Computed values

crystal	space group	system	method	remark	result	expt.
orthorhombic Sb$_2$Se$_3$	-	sheet, 1 layer	DFT (LDA)	-	electron affinity 4.7 eV	Sb2Se3 (Pnma): electron affinity = 4.15 eV
W$_2$HfSnS$_8$	Pmm2	-	PBE+D3(BJ)	doubtful: the cell and its end members may not have kept one structure	energy of mixing from WSnS4 and WHfS4 in the Pmma structure 13.68 meV/atom	-